Computed values

* rhombohedral Pt3CuB (R-3m, no. 166): r2SCAN shortest Pt–B distance 2.14 Å, shortest Pt–Cu distance 2.76 Å
* rhombohedral Hf6NS (R-3, no. 148): r2SCAN shortest Hf–N distance 2.22 Å, shortest Hf–S distance 2.46 Å
* La3RhSn2 (Pnma): r2SCAN shortest Rh–Sn distance 2.85 Å, shortest La–Rh distance 2.86 Å, shortest La–Sn distance 3.22 Å
* hexagonal SrCo2Si (P6_3/mmc, no. 194): r2SCAN shortest Co–Si distance 2.36 Å, shortest Sr–Co distance 2.90 Å
* monoclinic La8As3Se4 (C2/m, no. 12): r2SCAN+rVV10 shortest La–As distance 3.01 Å, shortest La–Se distance 3.02 Å
* orthorhombic Nb3BP (Cmcm, no. 63): r2SCAN shortest Nb–B distance 2.19 Å, shortest Nb–P distance 2.50 Å
* orthorhombic Zr3NbIn2 (Cmmm, no. 65): r2SCAN shortest Zr–Nb distance 2.95 Å, shortest Zr–In distance 3.02 Å
* orthorhombic NiRhO2 (Pmmm, no. 47): r2SCAN+U shortest Ni–O distance 1.86 Å, shortest Rh–O distance 2.02 Å